First-principles data

1. Mg/Zr co-substituted wurtzite GaN with cation-site fractions of 16.7% Mg and 16.7% Zr, unstressed single-domain crystal, disorder represented by a single Ga32Mg8Zr8N48 quasirandom cell: DFT (r2SCAN) (remark: the same calculation in r2SCAN+rVV10 missed its lab check) 33 component of the piezoelectric strain tensor d 10.4 pm/V, 31 component of the piezoelectric strain tensor d -3.9 pm/V, 15 component of the piezoelectric strain tensor d -3.4 pm/V, effective piezoelectric coefficient d33,f of a clamped film along c 6.95 pm/V
2. amorphous indium gallium zinc oxide with an atomic ratio of In:Ga:Zn = 1:1:4, In atom (neighbours O at 2.10, 2.13, 2.13, 2.17 and 2.19 Å; nearest metal Ga at 2.98 Å; 2.29 Å from the defect) at an O vacancy (charge +2; the missing O was bonded to 1 In, 1 Ga and 1 Zn; nearest metals In at 2.3 Å, Zn at 2.5 Å, Ga at 2.7 Å, In at 3.4 Å and In at 3.5 Å): DFT (r2SCAN) (remark: not checked against measurements; a learned potential made the glass; without the cell's charged background, about 0.2 eV higher per unit of positive charge; with the core hole its sign may differ) In 1s binding energy shift in the initial-state approximation, relative to the In mean in the pristine film 0.34 eV, In 1s binding energy shift without final-state effects, relative to the same atom in the absence of the defect 0.60 eV
3. surface-fluorinated (-111)-oriented monoclinic HfO2 (fluorine areal density 18.3 nm⁻²), surface Hf atom (bonded to 5 F and 4 O; 2.1 Å below the surface's top heavy atom; one of 3 alike): HSE06 ΔSCF on r²SCAN+rVV10 geometries (remark: its lab check passed, but had no case like this; the surface is metastable, as it has a lower form; its calibration, in a metal, may not carry over; less sure for a transition metal in a compound) Hf 4f7/2 ionization potential (IP, relative to vacuum, aligned to one experimental line) 25.30 eV
4. 4H-SiC, (Al_Si + Va_C) complex, 4H polytype, charge 0, spin 1/2, on the hexagonal site of C and the quasi-cubic site of Si, about Cs symmetry, nucleus: Si with 3 C at 1.87 to 1.90 Å, 3.22 Å from the atom with the most spin, mean of 2 alike: hybrid DFT (HSE06) net spin within the atom's Voronoi cell 0.100 electrons, l = 0 projected spin population in the atom's PAW sphere 0.007 electrons, PAW-sphere p spin population of the atom 0.027 electrons, d contribution to the site's PAW-sphere spin magnetisation 0.006 electrons
5. bare Mo(110) vs. a-SiO2 (4.1 OH/nm²), initial uptake of Mo(CO)6 after the inhibitor 1,3-dimethylimidazol-2-ylidene (100 Pa; a full layer wherever it stays), 10 Pa precursor partial pressure: transition-state theory on r²SCAN+rVV10 (no better than guessing on published processes) (remark: this method missed its lab check on sticking probabilities; first steps on ideal surfaces, not a film's selectivity; one patch of a glass that a learned potential made; the slab has a lower form; this approach missed its lab check on selectivity; uptake on Mo(110) may be too high; uptake on SiO2 may be too high) log10 of the ratio of the uptake rate on Mo(110) to that on SiO2 at 150 °C -8.1, log10 of the ratio of the uptake rate on Mo(110) to that on SiO2 at 250 °C -7.2, log10 of the ratio of the uptake rate on Mo(110) to that on SiO2 at 350 °C -7.0
6. amorphous indium gallium zinc oxide with an atomic ratio of In:Ga:Zn = 1:4:1, O atom (bonded to 1 In and 2 Ga; 2.62 Å from the defect) at an O vacancy (charge +2; the missing O was bonded to 1 In and 2 Ga; nearest metals Ga at 2.1 Å, Ga at 2.3 Å, Ga at 2.5 Å, In at 2.9 Å and Ga at 2.9 Å): LAK on r²SCAN geometries (remark: such values missed their lab check; a learned potential made the glass) C_Q(¹⁷O) 4.59 MHz
7. bare Mo(110) surface, full inhibitor layer of hexamethyldisilazane (bound by SiMe3(NHSiMe3) → SiC3H10N* + SiC3H9*), in-plane cell area 1.54 nm², areal density of 1.3 molecules/nm²: rev-vdW-DF2//r²SCAN+rVV10 (remark: r2SCAN+rVV10 missed its lab check on layers' densities and losses) average energy change of the reaction per molecule -2.25 eV, ΔEr of re-attaching the weakest-held molecule -2.23 eV
8. cyclo[CH2CH2CH2CHCHCH] adsorbed on Ir(111): RPBE//rev-vdW-DF2 (remark: the same calculation in rev-vdW-DF2 missed its lab check) formation energy ΔEf with respect to gaseous CH4 and H2 6.18 eV